DFT results

According to r2SCANh, lutetium tungstate in Ia-3d has a magnetic moment per atom of 0.00 Bohr magnetons per atom.

At the HSE06 hybrid DFT level, SiOS in P2₁2₁2₁ shows a HSE06-calculated scattering efficiency S of the strongest Raman band above 50 cm⁻¹ of 101.3 10⁻⁹ per cm and steradian, a total Raman dS/dΩ (HSE06, non-LO modes with ω > 50 cm⁻¹) of 403.7 10⁻⁹ per cm and steradian, an area of the dominant Raman line normalised to that of the whole spectrum, from the HSE06 hybrid functional of 25 % and a HSE06 maximum zone-center phonon frequency without the non-analytical term correction of 1107 cm⁻¹.